rev-vdW-DF2 run on O3 adsorbed on Ir(111) precovered with 3.1 acac per nm², 1.61 nm² cell, acac: acetylacetonate (remark: the layer rearranges into a higher form than its reference, and a lower one may exist; an adsorbed state may be short-lived; it may split as it lands; the layer has a lower arrangement that the search missed; the search may have missed a lower arrangement of the layer) finished: shortest O–Ir bond length between adsorbate and surface = 1.99 angstrom, d_max(O-O) within the adsorbate = 1.47 angstrom